Calculated properties

## a-InGaZnO (In:Ga:Zn = 1:2:1), metal with a share of the trapped electrons at interstitial H (charge -1; with two electrons trapped on metals)
r²SCAN results
remark: such values missed their lab check, which had only other elements; a learned potential made the glass; some sites may ionize in a larger cell; most sites include a lasting rearrangement of the glass; most sites are probably less stable than at charge +1
average absolute ¹¹⁵In quadrupole coupling constant C_Q for the 4 sites where In is bonded to 5 O: 324 MHz

## a-In-Ga-O (cation ratio In:Ga = 3:1), metal atom (of those within 4 Å) whose 1s level changes most at interstitial H (charge +1)
LAK on r²SCAN geometries results
remark: such values missed their lab check, which had only other elements; a learned potential made the glass; some sites include a lasting rearrangement of the glass
site-averaged magnitude of C_Q for ¹¹⁵In (25 sites with In in that position): 179 MHz
minimum magnitude of the ¹¹⁵In quadrupolar coupling constant C_Q over 25 In sites: 54 MHz
magnitude of the ¹¹⁵In NQCC C_Q, highest of 25 In-occupied sites: 326 MHz
standard deviation (1σ) of the magnitude of the ¹¹⁵In quadrupolar coupling constant C_Q over 25 In sites: 63 MHz
average absolute ¹¹⁵In quadrupole coupling constant C_Q for the 8 sites where In is bonded to 5 O: 170 MHz
average absolute ¹¹⁵In quadrupole coupling constant C_Q for the 15 sites where In is bonded to 6 O: 184 MHz

## a-InGaZnO (In:Ga:Zn = 5:1:3), metal with a share of the trapped electrons at an O vacancy (charge 0)
HSE06 on r²SCAN geometries results
remark: such values missed their lab check, which had only other elements; a learned potential made the glass; some sites may ionize in a larger cell; some sites aren't minima in HSE06
average absolute ¹¹⁵In quadrupole coupling constant C_Q for the 9 sites where In is bonded to 5 O: 181 MHz

## In2O3 (amorphous), nearest metal to an H on metal at an O vacancy holding two H (charge +2)
r²SCAN results
remark: such values missed their lab check, which had only other elements; a learned potential made the glass
site-averaged magnitude of C_Q for ¹¹⁵In (7 sites with In in that position): 246 MHz
minimum magnitude of the ¹¹⁵In quadrupolar coupling constant C_Q over 7 In sites: 85 MHz
magnitude of the ¹¹⁵In NQCC C_Q, highest of 7 In-occupied sites: 363 MHz
standard deviation (1σ) of the magnitude of the ¹¹⁵In quadrupolar coupling constant C_Q over 7 In sites: 102 MHz